Simulation summary

crystal & case & theory & remark & result \\
\hline
monoclinic HfO$_2$ & point defect Ni$_{\mathrm{i}}$, charge -1, spin 1/2, about C1 symmetry, nucleus: Hf with 7 O at 2.10 to 2.26 Å and 1 Ni at 2.71 Å, 2.71 Å from the atom with the most spin & HSE06 & hardly checked against measurements for such a metal; this charge is never the stable one; the orbital term is left out, and may be large; the isotropic part lacks core polarization & ¹⁷⁷Hf Fermi contact hyperfine interaction -9.97 MHz; axial part (A∥ − A$_{iso}$)/2 of the ¹⁷⁷Hf hyperfine tensor 0.42 MHz \\
the hcp Ti(0001) / fcc Al(111) junction & listed from the bottom up, strained by up to 2%, close-packed rows parallel & PBEsol & the same calculation in r2SCAN missed its lab check; an idealized interface & work of adhesion of Al on Ti 3.82 J/m² \\